Calculated properties

| formula | space group | method | result |
|---|---|---|---|
| SrZnSi | C2/m, #12 | DFT (r2SCAN) | ρλ product along the least favorable axis 83.0 ×10⁻¹⁶ Ω m² |
| Na2BeSiS4 | I-4, #82 | DFT (r2SCAN) | E above hull 28 meV per atom; cohesion energy 3.98 eV atom⁻¹; D_calc 2.19 g cm⁻³ |